DFT results

When Al2HfO5 (C2/c) is calculated with r²SCAN, the mean Al-site bond distance (CN = 6) is 1.941 Å. We ran HSE06 on ordered Al<sub>0.4</sub>Sc<sub>0.6</sub>N (C2/m, no. 12) and found that its mean Al-site bond distance (CN = 6) is 2.117 Å. When BiAlS<sub>3</sub> (P2<sub>1</sub>/m, no. 11) is calculated with r²SCAN, the mean Al-site bond distance (CN = 6) is 2.435 Å.